Relaxed structures from a DFT study of these cases:
- MoO2Cl2 adsorbed on a full inhibitor layer of methanethiol (bound by MeSH → CH3S* + ½ H2; 6.2 per nm²) on bare TiN(100)
- the reaction MoO2Cl2 → MoO2Cl* + Cl* at a full inhibitor layer of methanethiol (bound by MeSH → CH3S* + ½ H2; 6.2 per nm²) on bare TiN(100)
- the reaction [CH3S]* + MoO2Cl2 → Cl* + [CH3S]MoO2Cl at a full inhibitor layer of methanethiol (bound by MeSH → CH3S* + ½ H2; 6.2 per nm²) on bare TiN(100)
- MoO2Cl2 adsorbed on a full inhibitor layer of methanethiol (bound by MeSH → CH3S* + ½ H2; 6.2 per nm²), less one molecule per cell, on bare TiN(100)
- the reaction [CH3S]* + MoO2Cl2 → Cl* + [CH3S]MoO2Cl* at a full inhibitor layer of methanethiol (bound by MeSH → CH3S* + ½ H2; 6.2 per nm²), less one molecule per cell, on bare TiN(100)
- the reaction MoO2Cl2 → MoO2Cl* + Cl* at a full inhibitor layer of methanethiol (bound by MeSH → CH3S* + ½ H2; 6.2 per nm²), less one molecule per cell, on bare TiN(100)

They can include metastable forms and reference structures, such as a clean host or a free molecule. Learned potentials proposed many of the starting structures, and made any amorphous part.

A slab (C11Cl2H33MoN80O2S11Ti80), relaxed in r2SCAN+rVV10 with the first 80 atoms held:
220
Lattice="13.3585 0 0 0 13.3585 0 0 0 27.5" pbc="T T F"
N 0 0 6
N 6.679 0 6
Ti 4.676 0.668 6
Ti 11.355 0.668 6
N 2.672 1.336 6
N 9.351 1.336 6
Ti 0.668 2.004 6
Ti 7.347 2.004 6
N 5.343 2.672 6
N 12.023 2.672 6
Ti 3.34 3.34 6
Ti 10.019 3.34 6
N 1.336 4.008 6
N 8.015 4.008 6
Ti 6.011 4.676 6
Ti 12.691 4.676 6
N 4.008 5.343 6
N 10.687 5.343 6
Ti 2.004 6.011 6
Ti 8.683 6.011 6
N 0 6.679 6
N 6.679 6.679 6
Ti 4.676 7.347 6
Ti 11.355 7.347 6
N 2.672 8.015 6
N 9.351 8.015 6
Ti 0.668 8.683 6
Ti 7.347 8.683 6
N 5.343 9.351 6
N 12.023 9.351 6
Ti 3.34 10.019 6
Ti 10.019 10.019 6
N 1.336 10.687 6
N 8.015 10.687 6
Ti 6.011 11.355 6
Ti 12.691 11.355 6
N 4.008 12.023 6
N 10.687 12.023 6
Ti 2.004 12.691 6
Ti 8.683 12.691 6
Ti 0 0 8.112
Ti 6.679 0 8.112
N 4.676 0.668 8.112
N 11.355 0.668 8.112
Ti 2.672 1.336 8.112
Ti 9.351 1.336 8.112
N 0.668 2.004 8.112
N 7.347 2.004 8.112
Ti 5.343 2.672 8.112
Ti 12.023 2.672 8.112
N 3.34 3.34 8.112
N 10.019 3.34 8.112
Ti 1.336 4.008 8.112
Ti 8.015 4.008 8.112
N 6.011 4.676 8.112
N 12.691 4.676 8.112
Ti 4.008 5.343 8.112
Ti 10.687 5.343 8.112
N 2.004 6.011 8.112
N 8.683 6.011 8.112
Ti 0 6.679 8.112
Ti 6.679 6.679 8.112
N 4.676 7.347 8.112
N 11.355 7.347 8.112
Ti 2.672 8.015 8.112
Ti 9.351 8.015 8.112
N 0.668 8.683 8.112
N 7.347 8.683 8.112
Ti 5.343 9.351 8.112
Ti 12.023 9.351 8.112
N 3.34 10.019 8.112
N 10.019 10.019 8.112
Ti 1.336 10.687 8.112
Ti 8.015 10.687 8.112
N 6.011 11.355 8.112
N 12.691 11.355 8.112
Ti 4.008 12.023 8.112
Ti 10.687 12.023 8.112
N 2.004 12.691 8.112
N 8.683 12.691 8.112
N 6.681 0.02 10.245
Ti 11.354 0.593 10.205
Ti 4.634 0.705 10.219
N 9.355 1.329 10.233
Ti 0.71 1.967 10.22
Ti 7.357 2.058 10.212
N 12.023 2.649 10.247
Ti 3.348 3.339 10.244
Ti 10.004 3.38 10.212
Ti 6.012 4.68 10.217
Ti 12.677 4.675 10.233
Ti 1.991 6.011 10.239
Ti 8.708 5.962 10.235
N 6.683 6.697 10.249
Ti 11.357 7.332 10.22
Ti 4.633 7.384 10.235
N 9.35 8.018 10.247
Ti 0.694 8.659 10.247
Ti 7.353 8.735 10.199
Ti 3.348 10.022 10.244
Ti 10.013 10.077 10.233
Ti 12.683 11.335 10.238
Ti 6.011 11.36 10.224
N 10.698 12.008 10.225
Ti 8.712 12.633 10.193
N 2.672 1.334 10.286
N 5.352 2.687 10.251
N 1.335 3.993 10.269
N 8.014 4.018 10.287
N 10.69 5.341 10.287
N 4.003 5.357 10.264
N 13.351 6.667 10.258
N 2.668 8.016 10.288
N 12.02 9.34 10.257
N 5.349 9.365 10.253
N 1.338 10.675 10.281
N 8.007 10.694 10.266
N 4.006 12.038 10.269
Ti 1.995 12.687 10.254
N 13.356 13.336 10.25
Ti 6.685 0.021 12.211
Ti 9.368 1.291 12.198
Ti 12.017 2.659 12.208
Ti 6.675 6.684 12.212
Ti 9.341 8.026 12.221
N 7.39 8.676 12.24
N 8.697 12.697 12.211
N 11.299 0.639 12.263
N 4.723 0.73 12.26
N 0.624 1.943 12.265
N 7.404 1.975 12.296
N 10.045 3.28 12.266
N 3.395 3.356 12.327
N 12.69 4.577 12.304
N 6.007 4.757 12.261
N 1.945 5.986 12.29
N 4.715 7.405 12.315
N 11.311 7.37 12.259
N 0.636 8.628 12.325
N 3.405 10.047 12.288
N 9.948 10.045 12.277
N 12.694 11.315 12.31
N 6.016 11.442 12.302
N 1.957 12.673 12.341
Ti 5.369 2.724 12.35
Ti 1.363 3.932 12.365
Ti 3.964 5.392 12.367
N 8.666 6.053 12.354
Ti 13.334 6.639 12.359
Ti 5.382 9.4 12.352
Ti 12.042 9.363 12.355
Ti 1.391 10.618 12.386
Ti 3.988 12.097 12.369
Ti 13.324 13.311 12.359
Ti 8.014 3.988 12.648
Ti 7.998 10.732 12.648
Ti 2.681 1.329 12.697
Ti 10.701 5.343 12.653
Ti 2.695 8.002 12.701
Ti 10.725 11.943 12.941
S 6.325 3.498 14.547
H 10.197 7.913 14.543
S 3.771 0.035 14.579
H 11.243 1.747 14.563
S 1.642 2.615 14.578
S 9.518 4.315 14.615
S 3.171 6.321 14.575
S 12.151 6.337 14.553
S 2.311 9.602 14.594
S 6.6 9.604 14.561
S 8.89 12.191 14.636
S 11.51 9.953 14.667
S 12.404 12.964 14.669
H 9.163 9.372 14.816
H 7.432 1.389 15.02
H 8.39 6.399 15.112
H 5.371 7.208 15.076
C 10.106 8.879 15.052
H 12.969 4.137 15.15
C 11.745 1.15 15.335
H 3.75 3.578 15.284
H 1.701 12.349 15.283
H 0.392 8.349 15.392
H 5.89 11.779 15.356
C 6.911 2.152 15.603
C 12.765 5.068 15.677
C 8.839 5.596 15.7
C 4.528 6.832 15.656
C 5.829 10.758 15.728
H 12.562 1.728 15.764
C 2.871 3.173 15.782
C 1.206 8.908 15.849
H 4.781 10.481 15.842
C 2.552 12.808 15.781
H 11.003 0.92 16.1
H 6.053 1.697 16.099
H 0.33 5.425 16.134
H 10.114 8.652 16.118
H 4.846 5.969 16.241
H 7.598 2.557 16.346
H 8.085 5.144 16.342
H 9.646 5.998 16.314
H 4.188 7.629 16.319
C 9.166 11.623 16.339
H 2.2 0.298 16.369
H 3.164 2.323 16.398
H 2.419 3.945 16.405
H 12.015 4.891 16.447
H 0.79 9.727 16.437
H 3.03 12.077 16.433
H 1.791 8.247 16.489
H 8.666 10.673 16.512
H 10.236 11.52 16.517
H 6.337 10.688 16.69
H 8.756 12.387 16.998
O 9.307 1.164 17.878
O 8.672 3.821 18.341
Cl 11.835 3.057 18.676
Mo 9.631 2.521 18.838
Cl 9.224 2.046 21.015

A slab (C11Cl2H33MoN80O2S11Ti80), relaxed in r2SCAN+rVV10 with the first 80 atoms held:
220
Lattice="13.3585 0 0 0 13.3585 0 0 0 27.5" pbc="T T F"
N 0 0 6
N 6.679 0 6
Ti 4.676 0.668 6
Ti 11.355 0.668 6
N 2.672 1.336 6
N 9.351 1.336 6
Ti 0.668 2.004 6
Ti 7.347 2.004 6
N 5.343 2.672 6
N 12.023 2.672 6
Ti 3.34 3.34 6
Ti 10.019 3.34 6
N 1.336 4.008 6
N 8.015 4.008 6
Ti 6.011 4.676 6
Ti 12.691 4.676 6
N 4.008 5.343 6
N 10.687 5.343 6
Ti 2.004 6.011 6
Ti 8.683 6.011 6
N 0 6.679 6
N 6.679 6.679 6
Ti 4.676 7.347 6
Ti 11.355 7.347 6
N 2.672 8.015 6
N 9.351 8.015 6
Ti 0.668 8.683 6
Ti 7.347 8.683 6
N 5.343 9.351 6
N 12.023 9.351 6
Ti 3.34 10.019 6
Ti 10.019 10.019 6
N 1.336 10.687 6
N 8.015 10.687 6
Ti 6.011 11.355 6
Ti 12.691 11.355 6
N 4.008 12.023 6
N 10.687 12.023 6
Ti 2.004 12.691 6
Ti 8.683 12.691 6
Ti 0 0 8.112
Ti 6.679 0 8.112
N 4.676 0.668 8.112
N 11.355 0.668 8.112
Ti 2.672 1.336 8.112
Ti 9.351 1.336 8.112
N 0.668 2.004 8.112
N 7.347 2.004 8.112
Ti 5.343 2.672 8.112
Ti 12.023 2.672 8.112
N 3.34 3.34 8.112
N 10.019 3.34 8.112
Ti 1.336 4.008 8.112
Ti 8.015 4.008 8.112
N 6.011 4.676 8.112
N 12.691 4.676 8.112
Ti 4.008 5.343 8.112
Ti 10.687 5.343 8.112
N 2.004 6.011 8.112
N 8.683 6.011 8.112
Ti 0 6.679 8.112
Ti 6.679 6.679 8.112
N 4.676 7.347 8.112
N 11.355 7.347 8.112
Ti 2.672 8.015 8.112
Ti 9.351 8.015 8.112
N 0.668 8.683 8.112
N 7.347 8.683 8.112
Ti 5.343 9.351 8.112
Ti 12.023 9.351 8.112
N 3.34 10.019 8.112
N 10.019 10.019 8.112
Ti 1.336 10.687 8.112
Ti 8.015 10.687 8.112
N 6.011 11.355 8.112
N 12.691 11.355 8.112
Ti 4.008 12.023 8.112
Ti 10.687 12.023 8.112
N 2.004 12.691 8.112
N 8.683 12.691 8.112
N 6.68 0.02 10.245
Ti 11.355 0.593 10.205
Ti 4.634 0.706 10.22
N 9.354 1.329 10.231
Ti 0.71 1.967 10.224
Ti 7.356 2.058 10.211
N 12.023 2.649 10.246
Ti 3.346 3.338 10.245
Ti 10.005 3.379 10.211
Ti 6.013 4.68 10.217
Ti 12.676 4.675 10.234
Ti 1.992 6.012 10.24
Ti 8.708 5.961 10.237
N 6.682 6.696 10.249
Ti 11.357 7.332 10.22
Ti 4.633 7.384 10.236
N 9.351 8.018 10.247
Ti 0.694 8.659 10.248
Ti 7.353 8.733 10.199
Ti 3.346 10.021 10.243
Ti 10.014 10.076 10.235
Ti 12.682 11.336 10.237
Ti 6.011 11.361 10.223
N 10.698 12.008 10.224
Ti 8.712 12.633 10.192
N 2.671 1.334 10.287
N 5.352 2.687 10.251
N 1.335 3.993 10.271
N 8.015 4.018 10.288
N 10.69 5.341 10.289
N 4.003 5.357 10.266
N 13.351 6.668 10.26
N 2.668 8.016 10.29
N 12.021 9.341 10.259
N 5.348 9.366 10.253
N 1.337 10.675 10.282
N 8.007 10.694 10.269
N 4.005 12.038 10.269
Ti 1.996 12.688 10.254
N 13.357 13.336 10.251
Ti 6.683 0.021 12.209
Ti 9.367 1.289 12.195
Ti 12.015 2.658 12.209
Ti 6.675 6.685 12.213
Ti 9.341 8.023 12.221
N 7.39 8.673 12.236
N 8.696 12.695 12.21
N 11.297 0.64 12.261
N 4.723 0.731 12.259
N 0.625 1.942 12.269
N 7.404 1.974 12.296
Ti 5.371 2.725 12.349
N 10.046 3.278 12.26
N 3.397 3.357 12.327
N 12.691 4.578 12.308
N 6.006 4.758 12.262
N 1.943 5.985 12.289
N 4.716 7.407 12.313
N 11.309 7.37 12.261
N 0.635 8.628 12.327
N 3.407 10.048 12.286
N 9.949 10.045 12.283
N 12.697 11.318 12.312
N 6.014 11.444 12.298
N 1.956 12.672 12.342
Ti 1.363 3.936 12.368
Ti 3.966 5.39 12.371
N 8.667 6.052 12.356
Ti 13.333 6.64 12.363
Ti 5.38 9.4 12.352
Ti 12.046 9.363 12.356
Ti 1.391 10.622 12.388
Ti 3.988 12.093 12.369
Ti 13.326 13.303 12.358
Ti 8.018 3.988 12.646
Ti 8.001 10.73 12.639
Ti 2.68 1.331 12.704
Ti 10.705 5.344 12.656
Ti 2.692 8.002 12.702
Ti 10.731 11.945 12.944
S 6.337 3.499 14.549
S 6.62 9.613 14.547
S 3.775 0.031 14.579
H 12.229 2.108 14.642
S 1.657 2.621 14.586
S 9.54 4.287 14.603
S 3.172 6.324 14.573
S 12.142 6.352 14.562
H 10.179 7.975 14.567
S 2.316 9.603 14.593
S 8.904 12.227 14.638
S 11.528 9.993 14.664
S 12.397 13.028 14.687
H 9.182 9.436 14.92
H 7.452 1.396 15.01
H 10.662 1.325 15.052
H 5.31 7.351 15.071
C 10.129 8.931 15.101
C 11.744 1.287 15.184
H 13.077 4.206 15.194
H 8.424 6.369 15.154
H 3.773 3.577 15.285
H 1.7 12.362 15.291
H 0.399 8.351 15.398
H 5.883 11.776 15.352
C 6.918 2.145 15.6
C 4.536 6.838 15.643
C 12.782 5.117 15.712
C 8.861 5.54 15.716
C 5.855 10.754 15.73
C 2.891 3.18 15.785
C 2.562 12.803 15.787
C 1.212 8.915 15.852
H 4.817 10.453 15.872
H 6.055 1.677 16.075
H 4.958 5.949 16.114
H 11.977 1.448 16.237
H 0.298 5.536 16.21
H 10.193 8.678 16.161
H 8.077 5.071 16.312
H 2.228 0.289 16.389
H 3.179 2.332 16.407
H 7.59 2.543 16.362
H 2.444 3.959 16.403
H 12.011 4.888 16.449
H 9.652 5.916 16.366
H 4.168 7.52 16.411
H 0.793 9.736 16.434
C 9.214 11.716 16.356
H 3.037 12.056 16.423
H 1.799 8.26 16.497
H 10.287 11.617 16.519
H 8.717 10.773 16.581
H 6.387 10.695 16.678
H 8.808 12.495 17.001
Cl 7.277 7.982 17.706
Cl 6.085 4.555 18.353
Mo 7.45 6.209 19.128
O 9.048 5.667 19.167
O 6.973 6.667 20.675

A slab (C11Cl2H33MoN80O2S11Ti80), relaxed in r2SCAN+rVV10 with the first 80 atoms held:
220
Lattice="13.3585 0 0 0 13.3585 0 0 0 27.5" pbc="T T F"
N 0 0 6
N 6.679 0 6
Ti 4.676 0.668 6
Ti 11.355 0.668 6
N 2.672 1.336 6
N 9.351 1.336 6
Ti 0.668 2.004 6
Ti 7.347 2.004 6
N 5.343 2.672 6
N 12.023 2.672 6
Ti 3.34 3.34 6
Ti 10.019 3.34 6
N 1.336 4.008 6
N 8.015 4.008 6
Ti 6.011 4.676 6
Ti 12.691 4.676 6
N 4.008 5.343 6
N 10.687 5.343 6
Ti 2.004 6.011 6
Ti 8.683 6.011 6
N 0 6.679 6
N 6.679 6.679 6
Ti 4.676 7.347 6
Ti 11.355 7.347 6
N 2.672 8.015 6
N 9.351 8.015 6
Ti 0.668 8.683 6
Ti 7.347 8.683 6
N 5.343 9.351 6
N 12.023 9.351 6
Ti 3.34 10.019 6
Ti 10.019 10.019 6
N 1.336 10.687 6
N 8.015 10.687 6
Ti 6.011 11.355 6
Ti 12.691 11.355 6
N 4.008 12.023 6
N 10.687 12.023 6
Ti 2.004 12.691 6
Ti 8.683 12.691 6
Ti 0 0 8.112
Ti 6.679 0 8.112
N 4.676 0.668 8.112
N 11.355 0.668 8.112
Ti 2.672 1.336 8.112
Ti 9.351 1.336 8.112
N 0.668 2.004 8.112
N 7.347 2.004 8.112
Ti 5.343 2.672 8.112
Ti 12.023 2.672 8.112
N 3.34 3.34 8.112
N 10.019 3.34 8.112
Ti 1.336 4.008 8.112
Ti 8.015 4.008 8.112
N 6.011 4.676 8.112
N 12.691 4.676 8.112
Ti 4.008 5.343 8.112
Ti 10.687 5.343 8.112
N 2.004 6.011 8.112
N 8.683 6.011 8.112
Ti 0 6.679 8.112
Ti 6.679 6.679 8.112
N 4.676 7.347 8.112
N 11.355 7.347 8.112
Ti 2.672 8.015 8.112
Ti 9.351 8.015 8.112
N 0.668 8.683 8.112
N 7.347 8.683 8.112
Ti 5.343 9.351 8.112
Ti 12.023 9.351 8.112
N 3.34 10.019 8.112
N 10.019 10.019 8.112
Ti 1.336 10.687 8.112
Ti 8.015 10.687 8.112
N 6.011 11.355 8.112
N 12.691 11.355 8.112
Ti 4.008 12.023 8.112
Ti 10.687 12.023 8.112
N 2.004 12.691 8.112
N 8.683 12.691 8.112
N 6.683 0.014 10.245
Ti 11.342 0.61 10.206
Ti 4.64 0.713 10.218
N 9.354 1.327 10.247
Ti 0.714 1.979 10.218
Ti 7.372 2.041 10.222
N 12.026 2.654 10.248
Ti 3.349 3.342 10.243
Ti 10 3.359 10.22
Ti 6.02 4.679 10.218
Ti 12.668 4.68 10.24
Ti 1.987 6.017 10.236
Ti 8.718 5.961 10.237
N 6.68 6.688 10.248
Ti 11.331 7.341 10.235
Ti 4.631 7.379 10.238
Ti 7.362 8.697 10.205
Ti 3.33 10.013 10.236
Ti 10.034 10.053 10.245
N 8.011 10.69 10.25
Ti 12.674 11.349 10.236
Ti 5.988 11.367 10.229
N 10.698 12.007 10.212
Ti 2.012 12.688 10.239
Ti 8.733 12.656 10.204
N 0.004 13.347 10.237
N 2.676 1.339 10.278
N 5.359 2.687 10.25
N 1.333 4.001 10.268
N 8.015 4.009 10.277
N 10.691 5.338 10.279
N 4.004 5.357 10.262
N 13.339 6.672 10.265
N 2.661 8.017 10.285
N 9.346 8.014 10.266
Ti 0.675 8.662 10.263
N 12.021 9.344 10.266
N 5.346 9.362 10.251
N 1.331 10.677 10.281
N 4.005 12.038 10.262
Ti 6.674 0.002 12.215
N 11.319 0.64 12.237
Ti 12.009 2.663 12.224
N 10.045 3.292 12.244
Ti 6.682 6.688 12.226
N 7.342 8.684 12.245
N 8.697 12.661 12.233
N 4.727 0.73 12.265
Ti 9.352 1.236 12.296
N 0.653 1.962 12.261
N 7.405 1.967 12.303
Ti 5.386 2.734 12.348
N 3.408 3.366 12.315
N 12.68 4.597 12.323
N 6.013 4.751 12.256
N 1.935 5.994 12.277
N 8.673 5.989 12.307
N 4.709 7.403 12.319
N 11.291 7.376 12.279
Ti 9.31 7.999 12.326
N 0.639 8.635 12.329
Ti 5.376 9.407 12.303
N 3.393 10.048 12.267
N 9.983 10.045 12.341
Ti 8.035 10.695 12.296
N 6.005 11.417 12.322
N 12.714 11.359 12.283
N 1.967 12.68 12.323
Ti 0.03 13.328 12.334
Ti 1.37 3.948 12.361
Ti 3.968 5.398 12.361
Ti 13.318 6.66 12.369
Ti 11.958 9.382 12.38
Ti 1.38 10.609 12.387
Ti 3.99 12.096 12.363
Ti 2.695 1.354 12.705
Ti 8.041 3.985 12.679
Ti 10.703 5.333 12.714
Ti 2.687 8.002 12.702
Ti 10.832 12.079 13.006
H 12.627 2.394 14.394
S 6.338 3.572 14.548
S 3.13 6.322 14.547
S 3.732 0.048 14.572
S 1.737 2.687 14.591
S 9.644 4.056 14.618
S 12.091 6.427 14.583
S 2.37 9.602 14.593
S 11.905 10.393 14.623
H 10.965 1.722 14.701
S 9.257 13.021 14.687
S 12.617 13.322 14.673
Cl 8.618 7.56 14.819
S 6.731 9.997 14.81
C 12.026 1.649 14.934
H 6.235 12.321 14.903
H 5.291 7.274 14.973
H 7.448 1.513 15.167
H 13.264 4.399 15.211
H 3.863 3.634 15.271
H 1.734 12.257 15.315
H 0.452 8.374 15.426
H 9.72 9.987 15.517
C 4.496 6.849 15.593
C 6.196 11.516 15.632
C 6.815 2.241 15.678
C 12.83 5.247 15.738
C 2.986 3.231 15.775
C 2.532 12.821 15.792
C 1.285 8.916 15.871
C 10.736 9.84 15.873
H 5.907 1.747 16.029
H 12.163 1.916 15.984
H 5.182 11.399 16.004
H 4.895 5.988 16.127
H 10.899 8.787 16.097
C 9.221 4.808 16.211
H 8.172 5.092 16.242
H 2.099 0.322 16.303
H 0.263 5.761 16.285
H 4.159 7.605 16.301
H 3.278 2.371 16.38
H 2.546 4 16.409
H 12.069 4.898 16.435
H 9.829 5.696 16.376
C 9.795 13.294 16.402
H 7.355 2.663 16.525
H 1.874 8.245 16.497
H 0.899 9.74 16.472
H 6.875 11.749 16.452
H 3.051 12.179 16.506
H 10.863 13.115 16.516
H 9.554 0.959 16.694
Mo 7.313 8.511 16.765
H 10.893 10.438 16.77
H 9.432 4.065 16.982
H 9.244 12.601 17.039
O 7.033 6.881 17.15
O 8.628 9.1 17.64
Cl 5.54 9.447 17.911

A slab (C11Cl2H33MoN80O2S11Ti80), relaxed in r2SCAN+rVV10 with the first 80 atoms held:
220
Lattice="13.3585 0 0 0 13.3585 0 0 0 27.5" pbc="T T F"
N 0 0 6
N 6.679 0 6
Ti 4.676 0.668 6
Ti 11.355 0.668 6
N 2.672 1.336 6
N 9.351 1.336 6
Ti 0.668 2.004 6
Ti 7.347 2.004 6
N 5.343 2.672 6
N 12.023 2.672 6
Ti 3.34 3.34 6
Ti 10.019 3.34 6
N 1.336 4.008 6
N 8.015 4.008 6
Ti 6.011 4.676 6
Ti 12.691 4.676 6
N 4.008 5.343 6
N 10.687 5.343 6
Ti 2.004 6.011 6
Ti 8.683 6.011 6
N 0 6.679 6
N 6.679 6.679 6
Ti 4.676 7.347 6
Ti 11.355 7.347 6
N 2.672 8.015 6
N 9.351 8.015 6
Ti 0.668 8.683 6
Ti 7.347 8.683 6
N 5.343 9.351 6
N 12.023 9.351 6
Ti 3.34 10.019 6
Ti 10.019 10.019 6
N 1.336 10.687 6
N 8.015 10.687 6
Ti 6.011 11.355 6
Ti 12.691 11.355 6
N 4.008 12.023 6
N 10.687 12.023 6
Ti 2.004 12.691 6
Ti 8.683 12.691 6
Ti 0 0 8.112
Ti 6.679 0 8.112
N 4.676 0.668 8.112
N 11.355 0.668 8.112
Ti 2.672 1.336 8.112
Ti 9.351 1.336 8.112
N 0.668 2.004 8.112
N 7.347 2.004 8.112
Ti 5.343 2.672 8.112
Ti 12.023 2.672 8.112
N 3.34 3.34 8.112
N 10.019 3.34 8.112
Ti 1.336 4.008 8.112
Ti 8.015 4.008 8.112
N 6.011 4.676 8.112
N 12.691 4.676 8.112
Ti 4.008 5.343 8.112
Ti 10.687 5.343 8.112
N 2.004 6.011 8.112
N 8.683 6.011 8.112
Ti 0 6.679 8.112
Ti 6.679 6.679 8.112
N 4.676 7.347 8.112
N 11.355 7.347 8.112
Ti 2.672 8.015 8.112
Ti 9.351 8.015 8.112
N 0.668 8.683 8.112
N 7.347 8.683 8.112
Ti 5.343 9.351 8.112
Ti 12.023 9.351 8.112
N 3.34 10.019 8.112
N 10.019 10.019 8.112
Ti 1.336 10.687 8.112
Ti 8.015 10.687 8.112
N 6.011 11.355 8.112
N 12.691 11.355 8.112
Ti 4.008 12.023 8.112
Ti 10.687 12.023 8.112
N 2.004 12.691 8.112
N 8.683 12.691 8.112
N 6.682 0.017 10.244
Ti 11.352 0.597 10.207
Ti 4.639 0.702 10.219
N 9.356 1.334 10.238
Ti 0.711 1.972 10.221
Ti 7.354 2.046 10.223
N 12.024 2.651 10.247
Ti 10.002 3.376 10.214
Ti 6.029 4.712 10.239
Ti 12.679 4.676 10.234
Ti 1.991 6.022 10.234
Ti 8.691 5.966 10.242
Ti 11.345 7.325 10.226
Ti 4.646 7.36 10.24
N 9.349 8.018 10.25
Ti 0.677 8.659 10.25
Ti 7.341 8.671 10.211
N 5.342 9.361 10.245
Ti 3.323 10.009 10.232
Ti 10.05 10.072 10.218
N 8.011 10.687 10.238
Ti 12.684 11.344 10.238
Ti 5.99 11.377 10.236
N 10.702 12.011 10.209
Ti 2.01 12.691 10.25
Ti 8.729 12.667 10.188
N 0.003 13.342 10.243
N 2.675 1.337 10.284
N 5.356 2.694 10.258
Ti 3.352 3.341 10.252
N 1.336 3.996 10.272
N 8.013 4.012 10.291
N 10.686 5.34 10.276
N 4.003 5.352 10.274
N 6.68 6.694 10.269
N 13.344 6.669 10.26
N 2.665 8.016 10.269
N 12.025 9.34 10.255
N 1.333 10.677 10.277
N 4.003 12.033 10.265
Ti 9.361 1.259 12.233
Ti 12.01 2.662 12.213
N 10.044 3.289 12.243
Ti 9.33 8.017 12.224
Ti 5.359 9.389 12.245
Ti 8.039 10.725 12.24
N 8.704 12.679 12.227
Ti 6.679 13.356 12.22
N 11.308 0.637 12.26
N 4.726 0.726 12.266
N 0.635 1.952 12.267
N 7.407 1.963 12.295
N 3.398 3.359 12.326
N 12.681 4.59 12.315
N 6.011 4.755 12.275
N 1.945 5.995 12.26
N 8.697 6.028 12.324
N 4.675 7.405 12.303
N 11.297 7.373 12.265
N 0.641 8.63 12.329
N 7.363 8.725 12.294
N 3.386 10.035 12.268
N 9.985 10.055 12.277
N 12.704 11.329 12.312
N 1.963 12.674 12.33
Ti 13.354 13.312 12.345
Ti 5.369 2.714 12.358
Ti 1.37 3.937 12.37
Ti 3.973 5.419 12.375
Ti 13.312 6.645 12.359
Ti 6.687 6.703 12.432
Ti 11.999 9.382 12.363
Ti 1.389 10.616 12.382
N 6.02 11.39 12.389
Ti 4.006 12.085 12.368
Ti 2.682 1.335 12.7
Ti 8.021 3.977 12.668
Ti 10.692 5.329 12.701
Ti 2.658 8.007 12.743
Ti 10.767 12.002 13.002
S 3.753 0.041 14.575
H 12.428 2.193 14.574
S 1.68 2.643 14.587
S 6.329 3.44 14.559
S 9.621 4.101 14.613
S 2.921 6.317 14.582
S 12.072 6.395 14.566
H 9.319 9.19 14.624
S 2.333 9.651 14.6
Cl 6.83 6.903 14.74
S 11.569 10.126 14.668
S 12.553 13.116 14.672
S 9.187 12.594 14.77
H 7.378 1.288 14.969
H 10.846 1.438 14.99
C 11.926 1.392 15.129
H 13.099 4.297 15.214
H 3.781 3.642 15.268
C 10.147 9.245 15.342
H 1.705 12.353 15.327
H 0.443 8.396 15.457
H 5.653 12.191 15.523
C 6.86 2.038 15.569
H 10.455 8.242 15.634
C 12.761 5.194 15.728
S 6.501 9.979 15.668
C 2.919 3.21 15.772
C 2.564 12.815 15.806
H 4.299 7.787 15.935
C 1.21 9.041 15.884
H 5.978 1.587 16.027
H 9.396 6.096 15.977
C 3.882 6.788 16.046
C 9.151 5.044 16.089
H 12.163 1.578 16.178
H 8.077 4.954 16.245
H 0.258 5.657 16.222
H 4.691 6.075 16.194
H 9.784 9.785 16.215
H 7.542 2.392 16.344
C 6.098 11.626 16.342
H 2.222 0.306 16.398
H 3.242 2.357 16.37
H 2.461 3.961 16.416
H 0.73 9.897 16.357
H 3.058 12.083 16.445
H 12.002 4.936 16.467
H 10.831 12.103 16.49
C 9.821 12.511 16.474
H 1.797 8.493 16.62
H 7.004 12.119 16.686
H 9.828 0.158 16.897
H 9.69 4.625 16.939
H 3.211 6.763 16.906
H 9.164 11.884 17.077
H 5.375 11.547 17.153
O 8.226 7.774 17.476
Mo 7.112 9.023 17.684
O 7.847 10.289 18.529
Cl 5.276 8.326 18.83
